{"compound": "In3PAs2", "space_group": "P3m1", "method": "DFT-PBEsol", "bulk modulus K [GPa]": 59}
{"compound": "monoclinic NbTi3Si2Ge2", "space_group": "#6", "method": "PET-MAD-S 1.6 (machine-learned potential)", "bulk modulus K [GPa]": 121}
{"compound": "rhombohedral dizirconium silicide", "space_group": "#166", "method": "rev-vdW-DF2", "bulk modulus K [GPa]": 99}
{"compound": "TaCo2Al", "space_group": "P4/mmm", "method": "DFT-PBE", "bulk modulus K [GPa]": 200}
{"compound": "AlB2", "space_group": "P6/mmm", "system": "on the lattice of MgB2", "expt.": "unstrained AlB2 (P6/mmm): bulk modulus 170 GPa", "method": "DFT-PBE", "bulk modulus K [GPa]": 115}
{"compound": "cubic ReSTe", "space_group": "#216", "method": "PET-MAD-S 1.6 (machine-learned potential)", "bulk modulus K [GPa]": 79}
{"compound": "rhombohedral zinc silicon nitride", "space_group": "#160", "method": "PBE+D3(BJ)", "bulk modulus K [GPa]": 180}
{"compound": "cubic AuSn3", "space_group": "#221", "method": "DFT-PBEsol", "bulk modulus K [GPa]": 70}